rhombohedral Zn2SSe (R3m), (11-20)-oriented surface, 5.9-Å-thick slab by DFT-PBE → ionization energy 5.86 eV
cubic BaCl2 (Fm-3m), (111) surface, 4.3 Å film by DFT (LDA) (remark: doubtful: it includes the strain energy of another functional's geometry) → surface energy per unit area 0.36 J/m²
face-centered cubic scandium, substitutional silver impurity, substitution level 1/27 by DFT-PBEsol → lattice parameter a 4.528 Å, ⟨d⟩ from the doped site to its 12 NNs 3.179 Å, ΔV_atom/V_atom -1.583 %
trigonal SnGe7Si4 (P3m1), antimony dopant on a silicon site (site 4 of 4), substitution level 1/12 by AM05 → theoretical highest occupied to lowest unoccupied eigenvalue gap 0.000 eV